Formula  Space group  Functional  Remark  Magnetization M [μ_B/atom]
AgF2  Pa-3  DFT (PBE)  -  0.33
tetragonal CoMnF4  I41md, #109  r2SCAN+U+rVV10  -  0.00
tetragonal Hf2Pt2Au  P4/mbm, #127  DFT (PBE)  -  0.00
monoclinic CaMn4O8  Cm, #8  r2SCAN+U  -  1.08
RbKBr  P-3m1  r2SCAN+rVV10  -  0.00
monoclinic CrVCl4  C2/c, #15  r2SCAN+U  -  0.00
tetragonal Zr4VOs5  P4/m, #83  DFT (PBE)  -  0.00
CsTiF4  P4/mmm  DFT (PBE)  -  0.17
hexagonal LaMnGe3  P63/mmc, #194  DFT (PBE)  -  0.40
orthorhombic MgNiSi2  C2221, #20  DFT (r2SCAN)  -  0.00
monoclinic CrPSe3  C2/m, #12  r2SCAN+rVV10  -  0.65
double perovskite La2ZnPtO6  -  DFT (PBE)  -  0.00
Ti2Nb3  I4/mmm  DFT (PBE)  -  0.00
hexagonal ZrTi2O3  P-62m, #189  DFT (PBE)  -  0.00
cubic Ra3AsI3  I4132, #214  r2SCAN+rVV10  -  0.00
cubic Cs2HgTe  Fm-3m, #225  r2SCAN+rVV10  -  0.00
tetragonal LiCu2NiS4  I-42m, #121  DFT (r2SCAN)  -  0.15
Fe(OH)3·H2O  Pc  r2SCAN+U+rVV10  -  0.00
tetragonal MgCoAl5  P4/mmm, #123  DFT (r2SCAN)  -  0.00
trigonal HgBF4  P3m1, #156  DFT (r2SCAN)  -  0.00
trigonal CH3NCl5  P-3, #147  r2SCAN+D4  -  0.00
cubic NaNb3O8 (sodium triniobate)  Pm-3m, #221  DFT (r2SCAN)  -  0.00
monoclinic NiRhO(AsO4)  C2/c, #15  DFT (r2SCAN)  -  0.00
cubic ErPt3  Pm-3m, #221  DFT (PBE)  4f moments left out  0.00
Ag2PdF6  P-3m1  DFT (r2SCAN)  -  0.00
cubic YB3C3  Pm-3n, #223  DFT (PBE)  -  0.00
orthorhombic Sc2ClF5  Amm2, #38  r2SCAN+rVV10  -  0.00
monoclinic U2W3Si4  P21/c, #14  DFT (r2SCAN)  -  0.49
tetragonal Cu2MnGeTe4  I-4, #82  DFT (r2SCAN)  -  0.00
rhombohedral Fe3TiO6  R3, #146  r2SCAN+rVV10  -  0.40
cubic LiAu (lithium auride)  Fd-3m, #227  DFT (PBE)  -  0.00
V4IrPtB4  Immm  DFT (r2SCAN)  -  0.00